Simulation summary

- HfPd2Au6 [C2/m], (001) surface, 12.3 Å film: MACE-MPA-0 (machine-learned potential) surface energy 0.87 J/m²